Computed values

gas-phase negative ion formation via e⁻ + C₂H₃Cl → C₂H₃ + Cl⁻, parent molecule: chloroethylene by B2GP-PLYP-D3(BJ)//ωB97X-D3(BJ) (remark: not checked against measurements) -> 0 K thermochemical limit for the reaction 0.46 eV
β-Si₃N₄, O-vacancy pair (ON–VN), at the lowest point of the migration energy curve by r2SCAN (remark: a rival form or path lies close; the pair may not be bound; not checked against measurements) -> relaxation volume for q = +2, EF at the VBM -2.0 Å³, relaxation volume in charge state +2 with the Fermi level at the conduction band minimum 2.6 Å³
ZnGaInO₄ (No. 10), Mg-Zn pair (MgZn–ZnGa), Ga and Zn ordered in rows, charge 0, spin 1/2, about C1 symmetry, nucleus: Ga with 5 O at 1.88 to 2.00 Å, 1.94 Å from the atom with the most spin by r2SCAN on HSE06 geometries -> ⁶⁹Ga quadrupolar coupling constant CQ 18.8 MHz, net unpaired spin inside the atomic Voronoi polyhedron -0.009 electrons
wurtzite GaN with Li on 4.17% of the cation sites and Si on 8.33% of the cation sites, stress-free, one quasi-random Ga42Si4Li2N48 cell, single domain by PBEsol (remark: not checked against measurements) -> 33 component of the piezoelectric stress tensor e 0.77 C m⁻², 31 component of the piezoelectric stress tensor e -0.41 C m⁻², 15 component of the piezoelectric stress tensor e -0.29 C m⁻², clamped-film piezoelectric coefficient e31,f -0.60 C m⁻²
polar orthorhombic (Pca2_1) HfO₂, Y on 6.25% of cation sites, Si on 3.12% of cation sites, compensating O vacancies on 1.56% of O sites, fully relaxed Hf₂₉Y₂SiO₆₃ supercell, one special quasi-random structure by PBEsol (remark: not checked against measurements) -> B_VRH 201 GPa, modulus of rigidity (Hill average) 95 GPa
bare W(110) surface, (cyclopentadienyl)tris(dimethylamido)hafnium adsorbed on a full inhibitor layer of benzotriazole (bound by benzotriazole → C6H5N3*; 2.0 per nm²), less one molecule per cell,, cell footprint 1.48 nm² by r2SCAN+rVV10 -> shortest adsorbate–surface C–W distance (C of the adsorbate, W of the surface) 2.14 Å, precursor Hf height above the top non-hydrogen atom of the undisturbed layer 2.0 Å, total Bader charge of the adsorbed molecule -1.05 e
initially bare AlN(10-10), after adsorbing 13.0 Cl per nm², 0.93 nm² cell by r2SCAN+rVV10 (remark: a rebuilt layer, which a real surface needn't reach; from a provisional projection) -> initial mean ICOHP of the Al–N back bonds that survive modification, for surface Al that ends up lifted and bonded to 3 added Cl -7.38 eV, post-modification average ICOHP of the intact back-bonds to N from a raised surface Al coordinated to 3 added Cl -6.04 eV
α-Al₂O₃, Ga-H pair (Ga_{Al}–Hᵢ), charge -1, C3 symmetry, local vibrational mode: the highest of 2, mainly a stretch of Ga-H by r2SCAN (remark: rough, as the stretch pulls hard on its neighbours) -> harmonic vibrational frequency 2197 1/cm, wavenumber ν̃ in the harmonic approximation for ²H on the defect's H site 1570 1/cm
thermal ALD of Mo on Mo(110) from Mo((CH3)3CN)2Cl2, then O2, then H2, doses: 10 Pa for 2 s then 100 Pa for 10 s then 100 Pa for 10 s, with 5 s purges by a mean-field microkinetic model on RPBE//rev-vdW-DF2 (worse than guessing on published processes) (remark: this model missed its lab check; the model has no sink for the precursor's carbon, so any that stays limits growth; saturation is unsure, as dense layers rebuild the surface; no growth of Mo; that may be false, as this functional puts deposition too far uphill) -> net areal density of Mo atoms added per cycle at 400 °C 0.00 atoms/nm²
amorphous oxide with a metal composition of In:Ga:Zn = 1:3:6, Zn atom (bonded to 4 O; 3.43 Å from the defect) at an O vacancy holding one H (charge +1; as H on metal; the missing O was bonded to 1 Ga and 3 Zn; nearest metals Zn at 1.8 Å, Zn at 1.9 Å, Zn at 2.3 Å, Ga at 2.8 Å and Zn at 3.3 Å) by LAK on r2SCAN geometries (remark: such values missed their lab check; a learned potential made the glass) -> ⁶⁷Zn NQCC (C_Q) 49.0 MHz
fluorinated rutile SnO₂(110) surface with F coverage of 9.3 nm⁻², reaction Sn* + 4 F* + 2 Hhfac(g) → Sn vacancy + SnF2(hfac)2(g) + 2 HF(g) at a top Sn atom (originally bonded to 5 O and 1 F), simulation cell with a 1.29 nm² cross-section parallel to the surface by r2SCAN+rVV10 (remark: this method missed its lab check on which materials etch; sensitive to the slab's thickness) -> energy change of the overall reaction per etched atom 5.13 eV
ring → chain transition of a C6 cluster adsorbed on the aluminum-terminated (100) face of RuAl, chain-C6: a chain of bare carbon atoms, ring-C6: a ring of bare carbon atoms by RPBE//rev-vdW-DF2 (remark: not checked against measurements) -> reaction energy for separately adsorbed reactants and products -2.04 eV
AlNi (No. 221), step edge parallel to [001] between (110) terraces, unreconstructed single-layer step, vicinal (210) surface, terrace width 6.1 Å, most stable edge termination in PBEsol at mid-range chemical potentials, lowest-coordinated atom 8-fold Al, excess of 0.5 Al atoms per period relative to bulk plus terraces by LDA on rescaled PBEsol geometries (remark: the same calculation in r2SCAN+rVV10 missed its lab check) -> ledge energy per edge period with μ at the mean of its pure-element bounds 311 meV, ledge energy per unit length at the centre of the chemical potential window set by the pure elements 109.6 meV/Å, step formation energy per period in the Ni-rich limit (μ_Ni of pure Ni) 666 meV, step formation energy per period in the Al-rich limit (μ_Al of pure Al) -44 meV
gas-phase reaction AlH2(iPr-amd) → AlH2(CH3CH(CH3)NC(CH3)NCHCH3) + CH3, iPr-amd: N,N'-diisopropylacetamidinate by RPBE//PBE0-D3(BJ) (remark: not checked against measurements; a structure keeps a stray imaginary mode) -> reaction enthalpy at 298 K 262.1 kJ mol⁻¹
W-site Re in amorphous WN, sample mean, one value per site by r2SCAN (remark: not checked against measurements; a learned potential made the glass; some hops don't start from their lowest state; sites were chosen for an easy hop of the host's atom) -> binding energy with an adjacent tungsten vacancy, positive when binding is favorable -0.03 eV, vacancy-mediated migration barrier into an adjacent W vacancy 1.24 eV, vacancy-hop activation energy relative to W self-diffusion (migration barrier difference minus binding energy) 0.01 eV
clean Si(001)-(2×1) surface, band of the twist of SiH2 bonded to C and Si (one mode per cell) at the reacting site after the step Si2H6(g) → Si2H5* + H* (at the two atoms of one dimer (bare Si and bare C)), cell covering 2.4 square nanometres by PBEsol (remark: not checked against measurements; the product may have lower forms) -> infrared intensity I⊥ (per cell, field perpendicular to the surface plane) 0.2 km/mol
InAs (No. 216), undissociated 60° dislocation, Burgers vector 1/2⟨110⟩, line along ⟨110⟩, glide plane (111), core structure: glide set, with a 5/7 ring and a single period, dipole array with cores 21 Å apart by LAK on r2SCAN geometries (remark: the same calculation in HSE06 missed its lab check; the cell has little or no gap, so it may not be converged) -> topmost filled level over both cores, measured from the top of the bulk valence band, at a bulk gap of 0.26 eV 0.18 eV, lowest unoccupied level relative to the bulk VBM (over both cores, bulk band gap 0.26 eV) 0.32 eV
dissociative (e,2e) ionization of gas-phase Pd(CO)₂ to CO⁺ and neutral Pd(CO) by r2SCAN-D4//ωB97X-D3(BJ) (remark: not checked against measurements) -> 0 K thermochemical limit for the reaction 15.50 eV
freestanding HfO₂ membrane with (112) faces and 8 cation layers, derived from the tetragonal P42/nmc polymorph, indices for (a, b, c) = (3.6, 3.6, 5.2) Å, 4 H₂O(ads) per 36 Å² on each side by LDA on r2SCAN+rVV10 geometries (remark: the same calculation in r2SCAN+rVV10 missed its lab check; it may have no barrier to the lower form; only metastable) -> surface energy σ (mean of both faces, relative to the crystal and free H2O at 0 K) -1.01 J/m², E_ads per H₂O on the clean slab (negative if exothermic) -1.659 eV
reaction N2H4* → 2 NH2* on N-terminated ε-TaN(10-11) by r2SCAN+rVV10//rev-vdW-DF2 (remark: not checked against measurements) -> reaction energy for separately adsorbed reactants and products -4.01 eV
unsupported (0001) nanosheet of 3 cation layers taken from the wurtzite polymorph of ZnO (P6_3mc), (2×2) surface cell, OH⁻ on the positive face and H⁺ on the negative face, 2 of each added per 36 Å² by r2SCAN+rVV10 (remark: not checked against measurements) -> mean bond length in cation plane 1 from the P+ surface 2.029 Å, mean bond length in cation plane 2 from the P+ surface 1.975 Å, mean bond length in cation plane 3 from the P+ surface 1.957 Å
gas-phase reaction BH3(NH2Me) → BH3 + MeNH2 by a collision-limit estimate on r2SCAN-D4//PBE0-D3(BJ) (remark: not checked against measurements) -> upper-bound log10 k(p→∞) at 200 °C, with k in s⁻¹ 1.4, upper-bound log10 k(p→∞) at 300 °C, with k in s⁻¹ 4.3, upper-bound log10 k(p→∞) at 400 °C, with k in s⁻¹ 6.3
OH-terminated amorphous SiO₂ (4.1 OH nm⁻²), reaction Ru(chd)(CO)3 → Ru(chd)(CO)2* + CO (Ru(chd)(CO)3 = tricarbonyl(1,3-cyclohexadiene)ruthenium) at a full inhibitor layer of bis(dimethylamino)dimethylsilane (bound by SiMe2(NMe2)2 + H* → SiC4H12N* + C2H7N; 2.1 per nm²), cell footprint 1.45 nm² by optB88-vdW//r2SCAN+rVV10 (remark: not checked against measurements; one patch of a glass that a learned potential made; the slab has a lower form) -> transition-state energy referenced to the reactants at infinite separation 1.27 eV, ΔE‡ (from the adsorbed state) 2.27 eV, ΔE‡ shift of the TS level by the inhibitor (inhibited − uninhibited, best site on each) 0.69 eV, adsorbed-product state energy with respect to the isolated reactants 0.97 eV, reaction energy from the separated reactants to the separated products 1.03 eV
interstitial O in amorphous In-Ga-Zn oxide (In:Ga:Zn = 3:1:2), at a site where it rests at charge 0 as a peroxide ion, with O bonded to Ga at 1.86 Å, In at 2.27 Å, and O bonded to Zn at 2.02 Å, In at 2.32 Å, Fermi level at the conduction band minimum, against ½O2 by DD-PBE0 (remark: a learned potential made the glass; not checked against measurements, and a related check on crystals missed; one site in one model) -> formation energy of the defect in the 0 charge state 0.71 eV, formation energy of the defect in the -2 charge state -0.95 eV
the gas-phase ion-pair formation e⁻ + MeNHNH2 → CH3NHNH⁺ + H⁻ + e⁻, parent molecule: methylhydrazine by CCSD(T)//ωB97X-D3(BJ) (remark: not checked against measurements) -> 0 K thermochemical limit for the reaction 9.63 eV
isolated Te⁰–Pt⁰ atom pair, lowest state found, E_int/Vnn, with Vnn the nuclear repulsion energy by scalar-relativistic r2SCAN (remark: not checked against measurements) -> screening function χ at an internuclear separation of 0.4 Å 0.0596, screening function χ at an internuclear separation of 0.45 Å 0.0467, screening function χ at an internuclear separation of 0.5 Å 0.0374, screening function χ at an internuclear separation of 0.6 Å 0.0251, screening function χ at an internuclear separation of 0.7 Å 0.0169, screening function χ at an internuclear separation of 0.8 Å 0.0114
*BH₂F → *BH₂ + *F over Rh(111) by rev-vdW-DF2 (remark: not checked against measurements) -> reaction energy for separately adsorbed reactants and products -0.65 eV
α-CaF₂, Ru in an interstitial position (Ruᵢ) by HSE06 (remark: a lower state may be missing; a charge may not be stable; a further charge may be stable; this method missed its lab check) -> lowest stable charge state -3 e
Al₂Cu (No. 140), N in an interstitial position (Nᵢ) by RPBE (remark: not checked against measurements) -> formation energy relative to the most stable N site in the extreme Cu-rich limit, where a native defect has zero formation energy 0.00 eV, formation energy relative to the most stable N site in the extreme Al-rich limit, where a native defect has zero formation energy 0.00 eV, defect formation energy relative to the lowest-energy N site, with chemical potentials halfway between their extremes 0.00 eV
cubic In₂O₃, Ag dopant on an In site (AgIn), +2 charge state, on the 6-fold coordinated In site (In–O = 2.18 Å) by r2SCAN -> O Bader charge averaged over 6 atoms located 2.0 Å from the center of the defect -1.06 e, In Bader charge averaged over 6 atoms located 3.4 Å from the center of the defect 1.93 e, In Bader charge averaged over 3 atoms located 3.9 Å from the center of the defect 1.93 e, O Bader charge averaged over 2 atoms located 4.5 Å from the center of the defect -1.26 e
wurtzite CoO(0001) with 5.7 bridging OH per nm² (a model of cobalt's native oxide), reaction Ru(tmm)(CO)3 → Ru(tmm)(CO)2* + CO (Ru(tmm)(CO)3 = tricarbonyl(trimethylenemethane)ruthenium) at a full inhibitor layer of acetylacetone (enol) (bound by Hacac + OH* → C5H7O2* + H2O; 2.8 per nm²), less one molecule per cell,, 1.40 nm² cell by optB88-vdW//r2SCAN+rVV10 (remark: not checked against measurements; this method nearly closes the oxide's gap) -> adsorbed-product state energy with respect to the isolated reactants 0.21 eV, reaction energy from the separated reactants to the separated products 0.58 eV
otherwise H-terminated Si(110), reaction Br* + H* → HBr(g) (recombinative desorption) at two bonded surface atoms (Si-Br and Ge-H), cell cross-section 1.25 nm² parallel to the surface by rev-vdW-DF2//r2SCAN+rVV10 (remark: r2SCAN+rVV10 missed its lab check on barriers) -> ΔE‡ 2.11 eV, energy barrier of the reverse surface reaction, from adsorbed products 0.02 eV, max(Ej − Ei) over all states i and later states j of the reaction path, including the desorbed state 2.40 eV